DFT results

## Al3AgTi2 (R-3m), neutral interstitial helium (He_i), pure-element reservoirs, 24-atom supercell
DFT (PBEsol) results
formation energy: 2.41 eV